Computed values

tantalum dioxide in Pbca, at T = 600 K by r²SCAN => phonon thermal conductivity 5.1 W/m-K, isotopically pure lattice thermal conductivity 5.1 W/m-K, lattice thermal conductivity at a crystallite size of 100 nm 3.8 W/m-K, lattice thermal diffusivity 1.5 mm²/s, isochoric heat capacity per unit volume 3.31 MJ/(m³ K), heat-capacity-weighted anharmonic phonon linewidth as a percentage of frequency 3.4
YPS in Pnma, at T = 300 K by r²SCAN => phonon thermal conductivity 6.5 W/m-K, isotopically pure lattice thermal conductivity 6.5 W/m-K, lattice thermal conductivity at a crystallite size of 100 nm 4.7 W/m-K, lattice thermal diffusivity 3.5 mm²/s, isochoric heat capacity per unit volume 1.86 MJ/(m³ K), heat-capacity-weighted anharmonic phonon linewidth as a percentage of frequency 0.94
copper rhodium oxide (CuRhO2) in P6_3/mmc, at T = 600 K by r²SCAN => phonon thermal conductivity 34 W/m-K, isotopically pure lattice thermal conductivity 34 W/m-K, lattice thermal conductivity at a crystallite size of 100 nm 20 W/m-K, lattice thermal diffusivity 10 mm²/s, isochoric heat capacity per unit volume 3.26 MJ/(m³ K), heat-capacity-weighted anharmonic phonon linewidth as a percentage of frequency 1.0
manganese vanadium sulfide (Mn2VS6) in C2/m, at T = 300 K by r²SCAN+rVV10 (remark: metallic, and in good metals electrons carry most of the heat; the lattice part leaves out scattering by electrons, so may be too high) => κL along a 3.8 W/m-K, κ_lat (b axis) 5.2 W/m-K, c-axis phonon thermal conductivity kph 2.7 W/m-K